DFT results

[PET-OMat-S (machine-learned potential)] Fe3Co5(11-20) surface in P3m1, 4.9 Å thick film: surface energy per unit area = 2.45 J m-2
[DFT-PBEsol] Ta3WMo2(101) surface in P4/mmm, 12.1 Å thick film: surface energy per unit area = 3.50 J m-2